Simulation summary

GeS (germanium monosulfide), atomically thin sheet / LAK (remark: doubtful: it relaxed to a cell whose proportions differ from the given one's by over 8%) / ionization energy 5.37 eV
GeSSe, atomically thin sheet, constrained to the SnSSe lattice / revPBE / ionization energy 6.33 eV
CaH$_{2}$O$_{2}$, atomically thin sheet, constrained to the CdH$_{2}$O$_{2}$ lattice / MS2 / ionization energy 5.11 eV
ZnGe$_{2}$O$_{3}$, atomically thin sheet / PBE / ionization energy 4.83 eV
In5GaTe4Se2, sheet, +2% biaxial strain in its plane / PBEsol / ionization energy 5.47 eV
Bi3GaSe3Te3, sheet, on the lattice of Bi3SbSe3Te3 / LDA / ionization energy 5.73 eV
InGaS$_{2}$, atomically thin sheet, +1% equibiaxial in-plane strain / HSE06 (remark: doubtful) / ionization energy 7.00 eV
InGaSe$_{2}$, atomically thin sheet / r2SCAN / ionization energy 6.16 eV
WMoSe$_{4}$, atomically thin sheet / HSE06@PBE (remark: doubtful: the step to a band edge, which was taken from another method's bands, may not hold here) / ionization energy 5.34 eV
PbI$_{2}$ (lead iodide), atomically thin sheet, -1% equibiaxial in-plane strain / PBEsol / ionization energy 6.27 eV
AsSbSTe$_{2}$, atomically thin sheet / LAK (remark: doubtful) / ionization energy 6.07 eV
SnPtSSe3, sheet / PBEsol (remark: doubtful) / ionization energy 5.46 eV
BiScSeTe$_{2}$, atomically thin sheet, uniaxially strained by +4.8% along a shortest lattice vector, transverse dimensions unchanged / PBEsol / ionization energy 5.57 eV
SnSSe, sheet / HSE06 (remark: doubtful) / ionization energy 6.48 eV
GeSe (germanium selenide), atomically thin sheet, constrained to the SnSe lattice / PBE / ionization energy 5.29 eV
Mn$_{2}$AsPS$_{6}$, atomically thin sheet, +3% equibiaxial in-plane strain / SCAN (remark: doubtful) / ionization energy 5.95 eV
SbOBr (antimony oxybromide), atomically thin sheet / HSE06 / ionization energy 6.97 eV
NiClI, atomically thin sheet / PBE (remark: doubtful) / ionization energy 4.70 eV
WS$_{2}$ (tungsten disulfide), atomically thin sheet / HSE06 / ionization energy 6.09 eV
GaSbSe$_{2}$Te, atomically thin sheet / PBEsol (remark: doubtful) / ionization energy 5.00 eV
GeSb2Te4, sheet / LAK (remark: doubtful) / ionization energy 4.95 eV
MgSn$_{3}$O$_{4}$, atomically thin sheet / PBE (remark: doubtful) / ionization energy 5.29 eV
InS (indium monosulfide), atomically thin sheet / HSE06 / ionization energy 6.95 eV
SnO (tin monoxide), atomically thin sheet, +1.2% uniaxial strain along the shortest lattice vector / r2SCAN / ionization energy 5.68 eV